compound, symmetry, system, method, calculated E_gap [eV]
ZnCd2Se2Te, P3m1, -, GGA-PBE, 0.52
(11-20)-oriented MgPbSSe surface, R3m, 8.1-Å-thick slab, HSE06@PBE, 2.61
TeMoO6, P4mm, -, HSE, 1.58
(100)-oriented HfGeO4 surface, Cmmm, 13.1-Å-thick slab, HSE06@PBE, 2.68